Within RPBE on r2SCAN geometries, slip by 1/2[11-1] on (112) in vanadium (space group Im-3m, #229) (remark: not checked against measurements) is found to have an unstable SFE with out-of-plane relaxation only of 770 mJ/m². Slip by 1/6[11-2] on (111) in boron arsenide (space group F-43m, #216) (slip between the narrowly spaced planes (glide set), 3% out-of-plane tension, p–V-type work against that constant normal stress counted) was studied in PBEsol on r2SCAN geometries (remark: not checked against measurements), where its unstable SFE with out-of-plane relaxation only equals 2195 mJ/m² and its γ-surface energy at the full slip vector, atoms relaxed only perpendicular to the slip plane equals -7.1 mJ/m². Slip by 1/2[1-11] on (110) in molybdenum disilicide (space group I4/mmm, #139) (interplanar spacing at the slip plane 2.33 Å, 3% tensile strain normal to the slip plane, work against the constant normal stress included) was studied in LDA on r2SCAN geometries (remark: not checked against measurements), where its γus (normal and lateral relaxation) equals 1897 mJ/m². Within r²SCAN, slip by [100] on (001) in tungsten disilicide (space group I4/mmm, #139) (cut between adjacent atomic planes with a spacing of 1.32 Å) (remark: not checked against measurements) is found to have an unstable SFE with out-of-plane relaxation only of 3447 mJ/m², a position of the unstable stacking fault as a fraction of the slip vector (normal relaxation only) of 0.5 and a maximum restoring stress, relaxation along the plane normal only of 36.91 GPa. Within LDA on r2SCAN geometries, slip by 1/3[-12-10] on (10-10) in Ru (space group P63/mmc) (under 3% compressive strain along the plane's normal, counting the work against that constant stress) (remark: not checked against measurements) is found to have an unstable SFE with out-of-plane relaxation only of 1704 mJ/m². Within PBEsol on r2SCAN geometries, slip by 1/2[1-10] on (111) in indium phosphide (space group F-43m, #216) (shuffle-type slip, 2×10²⁰ h⁺/cm³ of free carriers) (remark: not checked against measurements) is found to have an unstable SFE with out-of-plane relaxation only of 897 mJ/m². Within PBEsol on r2SCAN geometries, slip by 1/6[11-2] on (111) in aluminum (space group Fm-3m, #225) (3% tensile strain normal to the plane, including the work done against the constant normal stress) (remark: not checked against measurements) is found to have an unstable SFE with out-of-plane relaxation only of 131 mJ/m² and a γ-surface energy at the full slip vector, atoms relaxed only perpendicular to the slip plane of 103 mJ/m². Slip by 1/2[1-10] on (111) in gallium phosphide (space group F-43m, #216) (cut between bilayers, i.e. shuffle set) was studied in HSE06 on r2SCAN geometries (remark: not checked against measurements), where its γus (normal and lateral relaxation) equals 1466 mJ/m². Within LDA on r2SCAN geometries, slip by 1/2[1-10] on (111) in scandium trialuminide (space group Pm-3m, #221) (cut between adjacent atomic planes with a spacing of 2.36 Å) (remark: not checked against measurements) is found to have an unstable SFE with out-of-plane relaxation only of 1021 mJ/m² and a γ-surface energy at the full slip vector, atoms relaxed only perpendicular to the slip plane of 608 mJ/m². Slip by [100] on (010) in titanium trialuminide (space group I4/mmm, #139) (cut between adjacent atomic planes with a spacing of 1.91 Å) was studied in r²SCAN (remark: not checked against measurements; this method probably overstates the magnetism), where its unstable SFE with out-of-plane relaxation only equals 2317 mJ/m², its position of the unstable stacking fault as a fraction of the slip vector (normal relaxation only) equals 0.5 and its maximum restoring stress, relaxation along the plane normal only equals 22.40 GPa. Within RPBE on r2SCAN geometries, slip by [001] on (110) in CoAl (space group Pm-3m) (under 3% tensile strain along the plane's normal, counting the work against that constant stress) (remark: not checked against measurements) is found to have an unstable SFE with out-of-plane relaxation only of 1387 mJ/m². Within RPBE on r2SCAN geometries, slip by 1/2[1-11] on (110) in nickel monoaluminide (space group Pm-3m, #221) (3% tensile strain normal to the plane, including the work done against the constant normal stress) (remark: not checked against measurements; the energy rises all the way to the end) is found to have a γus (normal and lateral relaxation) of 563 mJ/m². Within RPBE on r2SCAN geometries, slip by 1/2[110] on (001) in iridium (space group Fm-3m, #225) (remark: not checked against measurements) is found to have an unstable SFE with out-of-plane relaxation only of 1053 mJ/m². Slip by 1/6[11-2] on (111) in cadmium telluride (space group F-43m, #216) (glide-set plane, p-type with a carrier density of 2×10²⁰ cm^-3) was studied in HSE06 on r2SCAN geometries (remark: not checked against measurements), where its unstable SFE with out-of-plane relaxation only equals 458 mJ/m² and its γ-surface energy at the full slip vector, atoms relaxed only perpendicular to the slip plane equals 8.8 mJ/m². Within PBEsol on r2SCAN geometries, slip by 1/2[1-10] on (111) in SiC (space group F-43m) (in the shuffle set, with 2×10²⁰ free electrons per cm³) (remark: not checked against measurements) is found to have an unstable SFE with out-of-plane relaxation only of 3717 mJ/m². Slip by 1/3[2-1-10] on (01-11) in hafnium diboride (space group P6/mmm, #191) (cut between adjacent atomic planes with a spacing of 1.43 Å) was studied in r²SCAN (remark: not checked against measurements), where its unstable SFE with out-of-plane relaxation only equals 4202 mJ/m², its position of the unstable stacking fault as a fraction of the slip vector (normal relaxation only) equals 0.5 and its maximum restoring stress, relaxation along the plane normal only equals 47.80 GPa.